Simulation summary

* ZrNb3C2N2(110) slab (P4/mmm, no. 123), 4.5 Å film: PET-OMat-S (machine-learned potential) surface energy per unit area 1.2 J/m²
* ordered Ga0.5Al0.5Sb(110) slab (I-42d, no. 122), 13.0 Å film: r2SCAN surface energy per unit area 0.6 J/m²
* AgGaOS(001) slab (P2_1/c, no. 14), 11.6 Å film: r2SCAN surface energy per unit area 0.5 J/m²
* VPd5Cu4(101) slab (P4/mmm, no. 123), 11.8 Å film: PBEsol surface energy per unit area 2.1 J/m²
* Cs2RbNbOF5(100) slab (I4mm, no. 107), 6.6 Å film: PBEsol surface energy per unit area 0.2 J/m²
* TaNi5(100) slab (C2/m, no. 12), 3.8 Å film: HSE12s (remark: doubtful: it includes the strain energy of another functional's geometry) surface energy per unit area 2.3 J/m²
* Bi3PS3(010) slab (P2_1/m, no. 11), 8.1 Å film: r2SCAN (remark: doubtful: it includes the strain energy of another functional's geometry) surface energy per unit area 0.3 J/m²
* L12 AgCu3 (Pm-3m), (111) surface, 8.6 Å film: LDA (remark: doubtful: it includes the strain energy of another functional's geometry) surface energy per unit area 1.5 J/m²
* Mg2LaAu4Zn(11-20) slab (R-3m, no. 166), 4.5 Å film: PET-OMAD-S (machine-learned potential) surface energy per unit area 0.9 J/m²
* PbClBr(001) slab (Pnma, no. 62), 13.7 Å film: PBEsol (remark: doubtful: the cell, or its vacuum, may be too small for this result) surface energy per unit area 0.2 J/m²
* Li2BaSiTe4(100) slab (I-42m, no. 121), 11.2 Å film: HSEsol (remark: doubtful: it includes the strain energy of another functional's geometry) surface energy per unit area 0.3 J/m²
* CrNi5(10-10) slab (P-62m, no. 189), 11.0 Å film: HISS (remark: doubtful: it includes the strain energy of another functional's geometry) surface energy per unit area 0.8 J/m²